- gas-phase dissociative electron attachment e⁻ + Y(OH)(OEt)2 → Y(OH)(OEt) + OEt⁻: r2SCAN-D4//ωB97X-D3(BJ) (remark: not checked against measurements) 0 K thermochemical threshold energy 2.99 eV
- monoclinic HfO2 in P21/c, S on O's site next to a vacancy of Hf, charge -1, spin 1/2, on the O site with 3 Hf at a mean 2.08 Å, about C1 symmetry, nucleus: Hf with 7 O at 1.98 to 2.24 Å, 3.82 Å from the atom with the most spin: DD-PBE0 on HSE06 geometries (remark: this charge is never the stable one; the isotropic part lacks core polarization) ¹⁷⁷Hf isotropic hyperfine parameter a_iso -1.80 MHz, ¹⁷⁷Hf anisotropic hyperfine parameter b (A∥ = a + 2b) 0.78 MHz
- Si(OEt)4 adsorbed on chlorinated rutile TiO2(110), with 2.6 terminal Cl and 2.6 bridging Cl per nm², intact molecule, surface coverage 0.87 nm^-2: r2SCAN+rVV10 total Bader charge summed over the adsorbate atoms, net of nuclear charge 0.03 e, vacuum level shift upon adsorption -0.41 eV
- antiparallel CdCl₂/GaSe heterobilayer with AbbA AcB stacking (CdCl₂ on top), sites labeled bottom to top, uppercase for anions and lowercase for cations, strained to the same lattice parameter: rev-vdW-DF2 (remark: not checked against measurements) electrostatic potential difference (vacuum above minus vacuum below) 6.5 mV
- BH₃* on F-precovered Ir(211), 12.8 F nm⁻², in-plane cell area 1.09 nm²: rev-vdW-DF2 (remark: this method missed its lab check on clean surfaces; the layer rearranges into a higher form than its reference, and a lower one may exist; an adsorbed state may be short-lived) change in adsorbate binding energy from the clean surface (positive = weakened, negative = strengthened) 0.41 eV
- splitting of Si(OSiH₃)(OH)F-OSiH₃ (model cluster for SiO₂) at its Si–O bond by the HF₂⁻ anion together with the NH₄⁺ cation in aqueous medium, with 3 extra water molecules treated explicitly, 1 mol L⁻¹ preassembled etchant, via an associative pathway: LC-ωPBE-D3(BJ)/SMD//B3LYP-D4 (remark: this method missed its lab check; the change with temperature is unreliable) log10 of the Eyring rate constant per bond (s⁻¹) at 80 °C and 1 M preassociated etchant 4.4
- amorphous InGaO_x (In/Ga = 1/5), O atom (bonded to 3 Ga; 3.39 Å from the defect) at an O vacancy (charge 0; the missing O was bonded to 4 Ga; nearest metals Ga at 1.9 Å, Ga at 1.9 Å, Ga at 2.4 Å, Ga at 2.8 Å and Ga at 3.1 Å): HSE06 on r2SCAN geometries (remark: such values missed their lab check; a learned potential made the glass; includes a lasting rearrangement of the glass) NQCC C_Q for ¹⁷O 3.36 MHz
- zinc-blende ZnS in F4̄3m, No. 216, interstitial platinum: r²SCAN Pt–S nearest-neighbour bond length for charge +1 2.24 Å
- aqueous-phase scission of the silicon–oxygen bond in Si(OH)₂F-OSiH₃ (a molecular model for SiO₂) by the HF₂⁻ ion, associative attack at 1 molar etchant, with 4 more water molecules included explicitly: PBE0-D3(BJ)/SMD//B3LYP-D4 (remark: this method missed its lab check; in ωB97M-V/SMD it lies below a neighboring minimum, so is no barrier from that side) TS2 free energy referenced to the free reactants (H-transfer step, T = 25 °C) 30.3 kJ mol⁻¹
- decomposition of chemisorbed or physisorbed SiClF₃ to surface-bound SiF₃ and Cl on Co/Si-terminated CoSi₂(110): RPBE//rev-vdW-DF2 E_TS relative to the gas-phase reactant 1.00 eV
- gas-phase reaction Cu(thd) → Cu + thd, thd: 2,2,6,6-tetramethyl-3,5-heptanedionato: CCSD(T)//PBE0-D3(BJ) (remark: not checked against measurements; the program warned about an electronic state) reaction enthalpy for bond cleavage at 298 K 365.1 kJ mol⁻¹
- polar Pca21 HfO₂ containing 12.5 Y atoms per 100 cation sites and 3.12 compensating vacancies per 100 O sites (dopants successively filling adjacent cation sheets normal to [001]), shift-across path via Pbcm (O crosses the cation planes), homogeneous reversal, Hf₂₈Y₄O₆₂ cell, zero stress: HSE06 on r2SCAN+rVV10 geometries (remark: not checked against measurements; a more distorted form of the stress-free polar phase is lower; includes an atom's hop to another site) switching barrier E_b 197.2 meV per formula unit
- Si in Fd-3m, interstitial F at the perfect screw dislocation, Burgers vector 1/2⟨110⟩, line along ⟨110⟩, core structure: glide set, reconstructed with a double period, one defect per 15.4 Å of line: r²SCAN shortest interatomic distance from F in the bulk crystal (charge state +1) 1.75 Å, net charge on the fluorine atom from Löwdin population analysis, for the bulk defect with total charge +1 -0.41 e
- amorphous SiO₂ with a surface OH concentration of 4.1 × 10¹⁴ cm⁻², etch step (*O)Si(OH)3 + H2O(g) + NH3(g) → *OH + NH3(g) + Si(OH)4(g) (H2O breaking the last Si-O back bond, with NH3 as the proton's relay; once the site has reacted with 2 H2O), initial d(Si-O) = 1.60, 1.61, 1.63, 1.64 Å at the reacting Si, 1.63 Å bond broken, cell area 1.45 nm²: HSE06-D3(BJ)//r2SCAN+rVV10 (remark: one patch of a glass that a learned potential made; one site of one small amorphous model; the reference surface relaxed to a lower form; the surface is metastable, as it has a lower form) calculated E_g of the thin slab before reaction, surface states included 7.47 eV, HOMO level of the slab before the etch step (E_vac = 0) -9.24 eV, E_LUMO (slab, before reaction, vs. vacuum) -1.77 eV, calculated thin-slab band gap including surface states after the reaction step and removal of any gaseous product 7.36 eV, slab HOMO energy vs. vacuum after reaction, with any gas-phase product removed -9.38 eV, lowest unoccupied energy level of the slab relative to vacuum after the reaction step and removal of any gaseous product -2.01 eV
- reaction Mo(CH2CHCH2)Cp(CO)2* → Mo(CH2CHCH)Cp(CO)2* + H* on Mo(110) precovered with 9.1 NH per nm², in-plane cell area 1.75 nm²: harmonic transition-state theory on r2SCAN+rVV10//rev-vdW-DF2 (remark: the same calculation in rev-vdW-DF2 missed its lab check on clean surfaces' barriers; the layer has a lower arrangement that the search missed; the layer rearranges into a higher form than its reference, and a lower one may exist; may be too fast, as any rise to the separated fragments isn't counted) log₁₀ of the forward rate constant k_f (s⁻¹) at 200 °C 3.1, log₁₀ of the forward rate constant k_f (s⁻¹) at 300 °C 4.8, log₁₀ of the forward rate constant k_f (s⁻¹) at 400 °C 6.0, decadic logarithm of the reactive sticking coefficient at 300 °C in the absence of blocking by the layer 0.0
- gaseous TiCl4(thf)⁻, doublet, anion of: tetrachloro(tetrahydrofuran)titanium: ωB97X-D3(BJ) minimum Ti–Cl distance between central atom and ligand 2.313 Å, longest center-to-ligand Ti–Cl distance 2.336 Å, interatomic distance d(Ti-O) 2.251 Å, θ_min(Cl–Ti–Cl) 95 deg, largest ∠Cl–Ti–Cl 121 deg, smallest Cl–Ti–O valence angle 81 deg
- shorted PbZr₀.₅Ti₀.₅O₃-based FeCAP (P4mm phase, (001) orientation) with Pt(001) electrodes, 16 cation planes thick, ending in (Zr,Ti)O2 below and PbO above, ordered alloy, fcc Pt strained to fit the film, abrupt single-domain model, polarized toward the top interface: LDA on r2SCAN+rVV10 geometries (remark: the same calculation in HSE06 missed its lab check) electron barrier height for polarization directed away from the interface 1.17 eV, conduction-band offset from the electrode Fermi level (P toward the interface) 0.94 eV, Φ_p (P pointing away from the interface) 1.17 eV, E_F − E_V at the interface that the polarisation points towards 1.40 eV
- loss of one O atom from adsorbed MoOCl₃ to the surface, forming MoCl₃* and O*, on Si-terminated Mo₅Si₃(110): r2SCAN+rVV10//rev-vdW-DF2 (remark: the same calculation in rev-vdW-DF2 missed its lab check; the barrier may be far too high, as the path may not begin at the reactant's lowest pose) E_TS relative to the gas-phase reactant -2.91 eV
- a-Al₂O₃ surface at a coverage of 7.2 OH/nm², band of the O-H stretch of hydrogen-bonded OH bonded to two Al (the lower in wavenumber of 2 such; one mode per cell), in-plane cell area of 1.1 nm²: r2SCAN+rVV10 (remark: one small patch, and a learned potential made the glass) mean bond distance of the stretching bonds 0.981 Å, Cartesian interatomic force constant along the bond 40.9 eV/Å², HB length (H...O) 1.88 Å
- 2H-WS2 (P63/mmc) with Ge on 2.08% of the S sites (7.7×10²⁰ cm⁻³), bulk layered crystal, periodic array of neutral dopants, at the undoped r2SCAN+rVV10 lattice, site symmetry 3m, no spin-orbit coupling: TASK on r2SCAN+rVV10 geometries (remark: not checked against measurements; another form is close in energy, and other methods may prefer it) atom-projected weight of Ge at the conduction band edge E_C 0.8 %, CBM exchange splitting ΔE_ex (minority − majority) 0.040 eV
- gaseous ZrF(OH), name: fluoro(hydroxo)zirconium: binary-encounter-Bethe (BEB) theory on G0W0 levels//ωB97X-D3(BJ) (remark: not checked against measurements; a ground state's spin is unsure) total electron ionization cross section at 50 eV 8.31 Å², total electron ionization cross section at 70 eV 8.79 Å², total electron ionization cross section at 100 eV 8.67 Å², total electron ionization cross section at 200 eV 7.14 Å², total electron ionization cross section at 500 eV 4.36 Å², total electron ionization cross section at 1000 eV 2.69 Å²
- bare Ni(111) surface, ordered monolayer of the amine C6H7N (R-NH2 → RNH2*, R = phenyl): rev-vdW-DF2 (remark: not checked against measurements; a small difference, which magnifies errors) reaction energy per additional molecule as coverage goes from 3.21 to 3.85 nm⁻² (negative if favourable) -0.8 eV, reaction energy per additional molecule as coverage goes from 3.85 to 4.81 nm⁻² (negative if favourable) 0.1 eV
- indium(III) arsenide in F4̄3m, No. 216, uniaxial tension along [100] superimposed on a constant hydrostatic pressure of 4 GPa, other stress components relaxed, stress and strain relative to the hydrostatic state: r²SCAN ΔH at tensile strain ε = 1% 0.4 meV/atom, ΔH at tensile strain ε = 2.5% 2.7 meV/atom, ΔH at tensile strain ε = 5% 11.1 meV/atom, ΔH at tensile strain ε = 7.5% 25.7 meV/atom, ΔH at tensile strain ε = 10% 46.6 meV/atom, ΔH at tensile strain ε = 12.5% 74.3 meV/atom
- gaseous Si(OMe)3(OAc), name: (acetato)trimethoxysilane: G0W0@ωB97X-D3(BJ)//ωB97X-D3(BJ) (remark: not checked against measurements) binding energy of the occupied level numbered 24 from the HOMO, degenerate sets counted once 33.6 eV
- a 3-atom Mg cluster on bare TaC(100), lowest flat-lying form: r2SCAN+rVV10 shortest Mg-Mg distance in the cluster 3.03 Å, nearest-neighbour distance to surface C 2.18 Å, m_s of the cluster (Hirshfeld, net) 0.0 μB, cluster–support adhesion energy, E_adh (gas-phase cluster fixed in the adsorbed geometry as reference, positive for binding) 5.17 eV
- GaN (P63mc) at a doping level of 1.2×10²¹ cm⁻³ (2.78% substitution of N by Cl), periodic dopants in charge state q = 0, undoped lattice parameters from r2SCAN, w/o SOC: LAK on r2SCAN geometries (remark: the same calculation in HSE06 missed its lab check) calculated ΔE_g on doping (host-like band edges) -0.062 eV
- normal As–As bond in the vicinity of the GaAs(001)/Al₂O₃ interface (GaAs with As termination), 1.0 Å into the GaAs from interface 1, the upper As-terminated (001) face of GaAs against Al2O3, total charge 0, reaction: As-As + NH3 → As-NH2 + H-As: RPBE (remark: one path at one site in one model; not checked against measurements) E_IS relative to neutral site + NH₃(g) 0.26 eV, transition-state energy relative to the isolated neutral site and gas-phase NH₃ 1.99 eV
- Sc-doped polar orthorhombic HfO₂ (Pca2₁) with Sc on 6.25% of cation sites and charge-compensating vacancies on 1.56% of O sites, (111)-oriented film at -3% epitaxial strain, biaxial, one Hf₃₀Sc₂O₆₃ special quasirandom structure, uniform switching through the Pbcm phase, oxygen ions passing through the cation planes: DFT-LDA (remark: not checked against measurements) switching barrier E_b 130.8 meV per formula unit, energy of the switched state relative to the initial state, with the dopant sites unchanged 10.0 meV per formula unit, P_s along c (ΔP/2) 67.5 μC/cm²
- amorphous GaZnO_x (Ga/Zn = 1/5), Ga atom (bonded to 4 O; 3.72 Å from the defect) at an O vacancy holding one H (charge +1; as H on metal; the missing O was bonded to 4 Zn; nearest metals Zn at 1.6 Å, Zn at 2.0 Å, Zn at 2.1 Å, Zn at 2.9 Å and Zn at 3.5 Å): r²SCAN (remark: such values missed their lab check; a learned potential made the glass) C_Q (e²qQ/h) of ⁷¹Ga 7.8 MHz, EFG asymmetry parameter η 0.79
- initially bare W(110) after adding 14.2 F per nm², one impact of a neutral 25 eV Ar atom, incident normal to the surface, aimed at a point 0.1 Å from the highest W atom, on a line 1.27 Å from F 1.6 Å above the top and 1.48 Å from F 1.6 Å above the top, slab at 0 K, depths below the host's highest atom, with negative values above it: r2SCAN molecular dynamics (remark: one trajectory, not a mean) projectile d_NN (t = 55 fs) 2.50 Å, projectile d_NN (t = 74 fs) 2.78 Å, projectile d_NN (t = 92.6 fs) 3.03 Å, projectile d_NN (t = 113.1 fs) 3.31 Å
- baddeleyite (zirconium oxide), scandium atom occupying a zirconium lattice site, spin state with total moment 1 μB for defect charge 0 and 0 μB for defect charge -1: DD-r2SCAN (remark: the same atoms are lower as another defect; the host itself traps this carrier about as well) trap level E_t − E_v (-1/0) 1.04 eV, trap depth E_c − E_t (-1/0) 4.97 eV
- Ni on Mo's site beside an adatom of H in free-standing monolayer 2H-MoS2: r2SCAN+rVV10 (remark: a lower bound, as the guest's own compounds aren't counted; not checked against measurements) formation energy when neutral (Mo-rich, with Ni from fcc Ni and H from H2 gas) 4.02 eV, formation energy when neutral (S-rich, with Ni from fcc Ni and H from H2 gas) 1.25 eV